Computed values

We ran PET-OMAD-S (machine-learned potential) on GaIn3As4 in P3m1, no. 156 and found that its volume per atom is 26.9 Å³/atom.

We ran GFN1-xTB (tight binding) on Sn4Si3C in Pm, no. 6 and found that its min. optical phonon freq. at Γ (imag. as negative) is 66.67 cm⁻¹.